Bi7O5F11 [C2] by DFT (r2SCAN) → band gap pressure coefficient -2.7 meV/GPa, calculated ∂E_g/∂(ln V) 0.17 eV, calculated slope of the minimum direct gap vs. ln(V/V_0) -0.46 eV, bulk modulus 63.5 GPa
Li2CaSi [Pmmn] by DFT (r2SCAN) → wavelength of the dip in R(λ) 420 nm, R at the reflectance dip 45 %
Cs2InTiI6 [C2/m] by hybrid DFT (HSE06) → calculated band gap E_g 1.73 eV
Tl4Ni7(PO4)6 [Cm] by r2SCAN+U shifted to the HSE06 gap → index of refraction at 589 nm for light polarized perpendicular to the ab-plane 1.92, b-axis refractive index at 589 nm 1.96, refractive index for 589 nm light polarised parallel to the a-axis 1.98